Simulation summary

## Na3PN2O6 (Imm2), (010) surface, 10.5 Å film
revPBE results
E_vac − E_VBM: 4.99 eV

## HfO2 (Pca21), (100) surface, 5.3 Å film
HSE03 results
E_vac − E_VBM: 8.22 eV